First-principles data

Crystal; System; Method; Remark; Result
amorphous Ge10As5Se45Te40; -; r²SCAN+rVV10; "a learned potential made the glass; this method failed its lab check; its conductivities tend to be low"; "kAF (T = 100 K) 0.119 W m-1 K-1; kAF (T = 150 K) 0.124 W m-1 K-1; kAF (T = 200 K) 0.125 W m-1 K-1; kAF (T = 250 K) 0.126 W m-1 K-1; kAF (T = 400 K) 0.127 W m-1 K-1; kAF (T = 500 K) 0.128 W m-1 K-1"
a-LaAlO3; Fe_Al defect, site-averaged; HSE; "this method missed its lab check; a learned potential made the glass; only 3 of 6 sites gave a value; often inside a band"; "vertical charge transition level above the VBM, charge 0 to +1 -0.13 eV; energy separation from the vertical 0 → +1 level up to the conduction band edge 5.38 eV"
a-Zn29.9Mg9.7Ga3.2W3.2O54; -; r²SCAN+rVV10; "a learned potential made the glass; this method failed its lab check; its conductivities tend to be low"; "kAF (T = 100 K) 0.431 W m-1 K-1; kAF (T = 150 K) 0.566 W m-1 K-1; kAF (T = 200 K) 0.656 W m-1 K-1; kAF (T = 250 K) 0.718 W m-1 K-1; kAF (T = 400 K) 0.812 W m-1 K-1; kAF (T = 500 K) 0.840 W m-1 K-1"
a-Al16.9Si14.7Mg3Sc3O62.3; -; r²SCAN; a learned potential made the glass; formation energy -3.056 eV per atom
a-Al16.3Sc11Hf10.6O62.1; -; r²SCAN+rVV10; a learned potential made the glass; "mass per unit volume 5.442 g/cc; tensile modulus 142.428 GPa; mean coordination of the cations 5.472; mean nearest-neighbour bond distance 1.998 angstrom; formation energy -3.535 eV per atom"
a-Hf20.8Ta6.3Y4Si2O67.1; -; r²SCAN+rVV10; a learned potential made the glass; "average Born effective charge of Hf 4.99 e; average Born effective charge of O -2.43 e; average Born effective charge of Si 3.60 e; average Born effective charge of Ta 5.69 e; average Born effective charge of Y 4.06 e"
a-Si29.3Ba6O64.7; -; r²SCAN+rVV10; "a learned potential made the glass; this method failed its lab check; its conductivities tend to be low"; kAF (T = 600 K) 0.843 W m-1 K-1
a-Al21Si12.7Y3.7O62.5; -; r²SCAN+rVV10; "a learned potential made the glass; this method failed its lab check; its conductivities tend to be low"; "AF thermal conductivity at 300 K 1.05 W m-1 K-1; thermal diffusivity coefficient at 300 K 0.482 mm²/s"
amorphous arsenic-selenium (27 at.% As and 73 at.% Se); -; r²SCAN+rVV10; "a learned potential made the glass; this method failed its lab check; its conductivities tend to be low"; kAF (T = 600 K) 0.145 W m-1 K-1
amorphous Ta67Ga19Ba14 oxide; -; r²SCAN+rVV10; a learned potential made the glass; "glass-limit thermal conductivity at 300 K from Cahill's formula 0.73 W m-1 K-1; high-temperature limit of the Cahill-Pohl minimum thermal conductivity 0.78 W m-1 K-1; longitudinal elastic wave speed 3.97 km s⁻¹; S-wave velocity 2.14 km s⁻¹"
amorphous germanium-selenium (46 at.% Ge and 54 at.% Se); -; r²SCAN+rVV10; "a learned potential made the glass; its conductivities tend to be high"; "glass-limit thermal conductivity at 300 K from Cahill's formula 0.34 W m-1 K-1; high-temperature limit of the Cahill-Pohl minimum thermal conductivity 0.35 W m-1 K-1; longitudinal elastic wave speed 2.66 km s⁻¹; S-wave velocity 1.50 km s⁻¹"
a-Al31.2Ta2.7Hf2.3La2.3O61.5; -; r²SCAN+rVV10; "a learned potential made the glass; this method failed its lab check; its conductivities tend to be low"; kAF (T = 600 K) 1.41 W m-1 K-1
a-Te21.6O69.2W7.7Zr1.5; -; r²SCAN+rVV10; "a learned potential made the glass; this method failed its lab check; its conductivities tend to be low"; "AF thermal conductivity at 300 K 0.537 W m-1 K-1; thermal diffusivity coefficient at 300 K 0.256 mm²/s"
amorphous As24Sb24Te29Se23; -; r²SCAN+rVV10; a learned potential made the glass; "average Born effective charge of As 0.74 e; average Born effective charge of Sb 3.04 e; average Born effective charge of Se -2.09 e; average Born effective charge of Te -1.49 e"
amorphous Si80B20 oxynitride with 69% N; -; r²SCAN+rVV10; a learned potential made the glass; "harmonic specific heat at 500 K 1.00 kJ/(kg K); harmonic specific heat at 600 K 1.08 kJ/(kg K)"
amorphous TiO2; interstitial Zn, mean over sites; HSE; "this method failed its lab check; a learned potential made the glass; the carrier often lies away from the defect"; "(2+/+) level relative to the valence band maximum 3.39 eV; (2+/+) level's depth below the conduction band minimum 0.85 eV; (+/0) level relative to the valence band maximum 3.63 eV; (+/0) level's depth below the conduction band minimum 0.61 eV"
amorphous germanium-antimony-tellurium-selenium (27 at.% Ge, 7 at.% Sb, 10 at.% Te and 56 at.% Se); -; r²SCAN; a learned potential made the glass; DC dielectric constant 11.498
a-SiN:H (42.1 at.% Si, 50.2 at.% N and 7.7 at.% H, ρ = 2.9 g/cm³); -; r²SCAN+rVV10; a learned potential made the glass; "average Born effective charge of H -0.23 e; average Born effective charge of N -2.57 e; average Born effective charge of Si 3.10 e"
amorphous iron-niobium-boron alloy (76 at.% Fe, 6 at.% Nb and 18 at.% B); -; r²SCAN; a learned potential made the glass; "mass per unit volume 7.482 g/cc; mean coordination number 12.25; mean nearest-neighbour bond distance 2.510 angstrom; formation energy 0.043 eV per atom"
a-Hf19.8Y13Al3.2O64; -; r²SCAN+rVV10; a learned potential made the glass; "harmonic specific heat at 100 K 0.137 kJ/(kg K); harmonic specific heat at 150 K 0.206 kJ/(kg K); harmonic specific heat at 200 K 0.260 kJ/(kg K); harmonic specific heat at 250 K 0.300 kJ/(kg K); harmonic specific heat at 300 K 0.328 kJ/(kg K); harmonic specific heat at 400 K 0.365 kJ/(kg K)"
a-Hf27.3La7.3O65.5; -; r²SCAN+rVV10; "a learned potential made the glass; this method failed its lab check; its conductivities tend to be low"; kAF (T = 600 K) 0.925 W m-1 K-1
a-Hf2Si2N2O5; Se_Si defect, site-averaged; HSE; "this method failed its lab check in oxides; a learned potential made the glass"; "(0/-) level relative to the valence band maximum 2.35 eV; (0/-) level's depth below the conduction band minimum 2.04 eV"
a-Zn19.6In11.1Hf6.4Ga5.5O57.4; -; r²SCAN+rVV10; a learned potential made the glass; "harmonic specific heat at 500 K 0.453 kJ/(kg K); harmonic specific heat at 600 K 0.466 kJ/(kg K)"
a-Si35.5Mg6.8O17.9N39.9; -; r²SCAN+rVV10; a learned potential made the glass; "glass-limit thermal conductivity at 300 K from Cahill's formula 1.5 W m-1 K-1; high-temperature limit of the Cahill-Pohl minimum thermal conductivity 2.1 W m-1 K-1; longitudinal elastic wave speed 8.81 km s⁻¹; S-wave velocity 5.10 km s⁻¹"